{"compound": "α-cristobalite SiO₂(101) surface with 4.9 single silanol groups per nm²", "system": "band of the bend of OH bonded to Ru and Si (mixed with the Si-O stretch of O bonded to Ru and Si; one mode per cell) at the reacting site after the step O-Ru(EtCp)* + N2H4 → O-Ru(NHNH2)* + EtCpH (earlier: Ru(EtCp)(dmpd) binds at O-H and loses dmpd as Hdmpd; dmpd = 2,4-dimethylpentadienyl), in-plane cell area of 1.6 nm²", "method": "DFT (PBEsol)", "remark": "not checked against measurements; the product may have lower forms", "absolute IR intensity A per cell (E-field perpendicular to the surface) [km/mol]": 46}